Computed values

HSE06-D3(BJ)//r²SCAN+rVV10 run on Si(111), with one H on each top Si atom, etch step (*Si)SiH2Cl → *SiH + SiHCl(g) (SiHCl leaving), 1.15 nm² cell (remark: r2SCAN+rVV10 missed its lab check on barriers; the products lie above the transition state; the saddle covers only part of the step) finished: ΔE‡ = 1.83 eV, overall energy barrier, desorption included (largest energy rise from any state to any later state) = 2.64 eV
HSE06-D3(BJ)//r²SCAN+rVV10 run on methylated amorphous SiO2 (a model of SiOCH), with 2.8 Si-CH3 and 1.4 OH per nm², reaction O-H* + APTES → O-Si(OEt)2(C3H8N)* + EtOH (APTES = (3-aminopropyl)triethoxysilane), 1.45 nm² cell (remark: r2SCAN+rVV10 missed its lab check on barriers; one patch of a glass that a learned potential made; the slab may have a lower form) finished: barrier height measured from the adsorbed state = 1.33 eV, ΔETS (vs. separated reactants) = -0.23 eV
rev-vdW-DF2//r²SCAN+rVV10 run on β-Si₃N₄(0001) bearing 6.0 NH₂ groups and 6.0 NH groups per nm², reaction N-HfCl3* + NH3 + NH3 → N-HfCl2(NH2)* + NH3·HCl (co-reactant's ligand exchange; following N-H* + HfCl4 → N-HfCl3* + HCl; the grafted Hf is bonded to one N and three NH2 of the surface), lateral cell area of 1.50 nm² (remark: r2SCAN+rVV10 missed its lab check on barriers) finished: ΔE‡ (from the adsorbed state) = 0.60 eV, relative energy of the transition state (zero = separated reactants) = -0.30 eV, reverse reaction barrier measured from an intermediate = 0.44 eV
RPBE//r²SCAN+rVV10 run on Si(001)-2x1:H, reaction SiH4(g) + H* → SiH3* + H2(g) (exchange with a surface group; the two bonds swap partners) at a surface Ge atom next to Ge, lateral cell area of 2.36 nm² (remark: not checked against measurements) finished: ΔE‡ (from the adsorbed state) = 2.44 eV, relative energy of the transition state (zero = separated reactants) = 2.62 eV, reverse barrier height with respect to the products in their adsorbed state = 2.73 eV, overall activation energy, largest rise from any state to a later one, with desorption included = 2.62 eV
r²SCAN+rVV10 run on amorphous Al2O3 with 7.2 OH per nm², reaction O-H* + RuCp2 → O-Ru(C5H5)* + CpH (RuCp2 = bis(cyclopentadienyl)ruthenium), 1.11 nm² cell (remark: this method missed its lab check on barriers; one patch of a glass that a learned potential made; the slab has a lower form) finished: barrier height measured from the adsorbed state = 2.14 eV, ΔETS (vs. separated reactants) = 1.24 eV
HSE06-D3(BJ)//r²SCAN+rVV10 run on a-Ta₂O₅ (4.7 OH/nm²), reaction AcOH* → AcOH at a full inhibitor layer of acetic acid (bound by AcOH + OH* → C2H3O2* + H2O; 3.9 per nm²), slab cell with a surface area of 1.27 nm² (remark: r2SCAN+rVV10 missed its lab check on layers' densities and losses; an unconfirmed saddle; one patch of a glass that a learned potential made; the saddle may be that of another motion; the slab has a lower form) finished: activation energy (E_act) = 0.94 eV
rev-vdW-DF2//r²SCAN+rVV10 run on Ge(111), with one Cl on each top Ge atom, etch step (*Ge)2GeCl2 + HCl(g) → (*Ge)GeCl3 + *GeH (HCl breaking the Ge-Ge back bond; once the site has reacted with 1 HCl), 1.25 nm² cell (remark: r2SCAN+rVV10 missed its lab check on barriers; a barrierless path may exist; a higher saddle may lie on the way; includes the strain of a crowded layer; other bonds change too; the saddle covers only a later part of the step) finished: barrier height measured from the adsorbed state = 0.83 eV, apparent activation barrier relative to the separated reactants = 0.68 eV, maximum energy climb along the reaction path, from any state to a later one = 0.83 eV
rev-vdW-DF2//r²SCAN+rVV10 run on clean TiN(100), reaction Mo(NtBu)2(NMe2)2 → Mo(NtBu)2(NMe2)* + NMe2* (Mo(NtBu)2(NMe2)2 = bis(tert-butylimido)bis(dimethylamido)molybdenum), slab cell with a surface area of 1.78 nm² (remark: r2SCAN+rVV10 missed its lab check on barriers) finished: barrier height measured from the adsorbed state = 1.33 eV, ΔETS (vs. separated reactants) = -2.18 eV
optB88-vdW//r²SCAN+rVV10 run on bare tungsten(110), reaction MoOF4 → MoOF3* + F* at a full inhibitor layer of acetic acid (bound by AcOH → C2H3O2* + ½ H2; 7.4 per nm²), slab cell with a surface area of 1.48 nm² (remark: not checked against measurements; an unconfirmed saddle; its electronic state is in doubt; the adsorbed precursor is ionized, so this holds only at about one per cell; the inhibitors move aside, over an unknown barrier; the top may be a constrained point on the way into the layer) finished: barrier height measured from the adsorbed state = 2.31 eV